Computed values

crystal  space group  method  enthalpy of formation [eV/atom]
Sn2CdSeTe2  P21/m  PBE  -0.32